Computed values

1. single Cu adatom on Co(0001) with Zr in a quarter of its top layer: RPBE (remark: the added element's arrangement is assumed) nearest-neighbour distance to Co at the saddle point for the most facile hop 2.30 Å, zTS − z_top(clean) for the lowest-barrier hop 1.57 Å, Bader charge at the saddle point of the lowest-barrier hop -0.31 e, adatom local spin magnetic moment, magnitude, by Hirshfeld analysis at the saddle of the minimum-barrier hop 0.02 Bohr magnetons
2. adsorbed Co monomer on two Co monolayers grown pseudomorphically on Cu(111): DFT (PBEsol) (remark: the added element's arrangement is assumed) nearest-neighbour distance to Co at the preferred adsorption site 2.22 Å, height h at the preferred adsorption site, above the top atom of the clean surface 1.62 Å, Bader charge at the most stable site 0.07 e, size of the adatom's Hirshfeld spin moment at its lowest-energy binding site 2.11 Bohr magnetons, hcp−fcc hollow-site energy difference -0.125 eV